Calculated properties

Calculations on Ca(SH)Br (P63mc) with r2SCAN+rVV10 yield a density of 2.61 g/cm³, an energy above competing phases of 29 meV/atom and a cohesive energy of 3.79 eV/atom. With r2SCAN+rVV10, we obtain for tetragonal AlPS₄ (P4̄2c, No. 112) a density of 2.14 g/cm³, an energy above competing phases of -20 meV/atom and a cohesive energy of 3.95 eV/atom. Calculations on rhombohedral Cs₃Au₃Sb₂ (R3̄m, No. 166) with r2SCAN+rVV10 yield a density of 7.13 g/cm³ and a cohesive energy of 2.97 eV/atom. Calculations on WNi2Os3 (Pm) with PBE yield a density of 17.94 g/cm³, an energy above competing phases of 26 meV/atom, a cohesive energy of 7.23 eV/atom and a states at Fermi level of 0.65 per eV per atom. Calculations on rhombohedral Ni₃Fe₂GeO₈ (R3̄m, No. 166) with r2SCAN yield a density of 5.76 g/cm³, an energy above competing phases of 0 meV/atom and a cohesive energy of 5.10 eV/atom. With r2SCAN+U+rVV10, we obtain for tetragonal Ba₂CrWO₆ (I4/mmm, No. 139) a density of 7.85 g/cm³. Calculations on rhombohedral Rb₂AcSe₂ (R3̄m, No. 166) with r2SCAN+rVV10 yield a density of 4.11 g/cm³, a cohesive energy of 3.83 eV/atom and a states at Fermi level of 0.398 per eV per atom. Calculations on RbCd(CO3)F (P-6c2) with r2SCAN yield a density of 4.30 g/cm³, an energy above competing phases of -27 meV/atom and a cohesive energy of 4.62 eV/atom. Calculations on trigonal La₄O₅Se (P3̄m1, No. 164) with PBE yield a density of 6.35 g/cm³, an energy above competing phases of 21 meV/atom and a cohesive energy of 6.75 eV/atom. With r2SCAN+U, we obtain for zinc-blende MnO a density of 4.45 g/cm³ and an energy above competing phases of -100 meV/atom. In the lab, MnO (Fm-3m) shows a density of 5.46 g/cm³ (298 K). With PBE, we obtain for V2W3SiC4 (P-6m2) a density of 11.18 g/cm³, an energy above competing phases of 78 meV/atom, a cohesive energy of 7.44 eV/atom and a states at Fermi level of 0.46 per eV per atom. With r2SCAN, we obtain for rhombohedral InAl₃O₆ (R32, No. 155) a density of 5.11 g/cm³, an energy above competing phases of 66 meV/atom and a cohesive energy of 5.90 eV/atom. Calculations on wurtzite-derived Zn₃WN₄ with r2SCAN yield a density of 7.43 g/cm³, an energy above competing phases of -188 meV/atom and a cohesive energy of 4.36 eV/atom. Calculations on ThCo2Ge2 (I4/mmm) with PBE yield a density of 9.75 g/cm³, an energy above competing phases of -65 meV/atom, a cohesive energy of 5.36 eV/atom and a states at Fermi level of 0.63 per eV per atom. Calculations on trigonal Cu₁₁O₆ (P3̄m1, No. 164) with r2SCAN yield a density of 6.02 g/cm³, an energy above competing phases of 56 meV/atom, a cohesive energy of 4.00 eV/atom and a states at Fermi level of 0.53 per eV per atom. With r2SCAN+U, we obtain for triclinic NiMnV₂O₆ (P1, No. 1) a density of 5.07 g/cm³ and an energy above competing phases of 12 meV/atom. Calculations on orthorhombic U₂Ru₃Pt₃ (Pmmm, No. 47) with r2SCAN yield a density of 17.17 g/cm³, a cohesive energy of 6.47 eV/atom and a states at Fermi level of 1.257 per eV per atom. Calculations on cubic SnF₃ (Fm3̄m, No. 225) with r2SCAN yield a density of 3.54 g/cm³ and a cohesive energy of 4.04 eV/atom. Calculations on TbPd3In2 (P-3m1) with PBE yield a density of 10.20 g/cm³, an energy above competing phases of 17 meV/atom and a states at Fermi level of 0.44 per eV per atom. With r2SCAN, we obtain for monoclinic Li₂GeWO₆ (C2, No. 5) a density of 5.66 g/cm³, an energy above competing phases of 90 meV/atom and a cohesive energy of 5.36 eV/atom. Calculations on gorceixite (BaAl₃(HPO₄)(PO₄)(OH)₆) (Cm, No. 8) with r2SCAN+rVV10 yield a density of 3.44 g/cm³, an energy above competing phases of -18 meV/atom and a cohesive energy of 5.20 eV/atom. In experiments on it, the density is 3.41 g/cm³ (gorceixite, calculated from cell, X-ray). Calculations on rhombohedral TlMoCl₆ (R3, No. 146) with r2SCAN+U+rVV10 yield a density of 4.06 g/cm³ and an energy above competing phases of -12 meV/atom. With r2SCAN+U, we obtain for orthorhombic MnHfO₃ (Ibca, No. 73) a density of 7.53 g/cm³ and an energy above competing phases of 32 meV/atom. With r2SCAN, we obtain for tetragonal TlV₂Se₂F (P4/mmm, No. 123) a density of 6.34 g/cm³ and a cohesive energy of 4.22 eV/atom.